DFT results

[r2SCAN] niobium nitride (Fm-3m, no. 225), under [110] uniaxial compressive stress (remark: in r2SCAN the structure is unstable, or nearly so, even before it's strained): shortest Nb–N bond length at peak stress among bonds present in the unstrained crystal = 2.2 Å, maximum Nb–N bond length at peak stress (bonds as defined in the unstrained crystal) = 2.20 Å